Calculated properties

nitrided SiO2 film on the Si(001) substrate, Si dangling bond (backed by three Si) (charge -1; 1.0 Å into the Si from the interface; nearest its centre are Si at 0.0 Å, Si at 2.4 Å and Si at 2.4 Å) in a stack; PBEsol on HSE06 geometries (remark: atoms' shifts narrowly missed their lab check; one small model of the interface); defect-induced initial-state ΔEB(Si 2p) for one atom at a distance of 0.0 Å from the defect center: -1.04 eV; defect-induced ΔEB(Si 2p) (initial state, averaged over 3 atoms 2.4 Å from the defect center): -0.51 eV; defect-induced initial-state ΔEB(N 1s) for one atom at a distance of 3.5 Å from the defect center: -0.47 eV; defect-induced initial-state ΔEB(O 1s) for one atom at a distance of 3.5 Å from the defect center: -0.38 eV; defect-induced initial-state ΔEB(O 1s) for one atom at a distance of 3.7 Å from the defect center: -0.35 eV; defect-induced ΔEB(Si 2p) (initial state, averaged over 3 atoms 3.8 Å from the defect center): -0.41 eV